Simulation summary

Ag2ZnSnTeS3 in Cm, (20-1) surface
functional: r²SCAN+rVV10
remark: may be polar
surface energy: 0.5 J/m²